DFT results

AuP8Pd3 (R-3); r²SCAN; Vzz(Au) -0.95 ×10²¹ V/m²; asymmetry parameter of the electric field gradient at Au 0.00; magnitude of the Au quadrupole coupling constant 12.6 MHz; highest NQR transition frequency for Au 6.30 MHz
CaPt2Al3 (P6/mmm); r²SCAN; Vzz(Pt) 10.4 ×10²¹ V/m²; asymmetry parameter of the electric field gradient at Pt 0.84